DFT results

With r2SCAN, we obtain for Al₂₄SnGe₄TcO₄₈ [C2] (element: Tc) a field gradient Vzz at Tc of -9.14 10²¹ V/m², an asymmetry η of the gradient at Tc of 0.15, a quadrupole coupling of ⁹⁹Tc of 28.52 MHz and a frequency of ⁹⁹Tc's highest NQR line of 4.74 MHz.